hydrogen–vacancy complex (one H in V_O) in low-density amorphous InGaZnO4 with ρ = 4.75 g/cm³, EF = EC, with ½O2 and ½H2 as reference states
functional: HSE06
remark: a learned potential made the glass; not checked against measurements
std. dev. of formation energy over sites, q = +1: 0.41 eV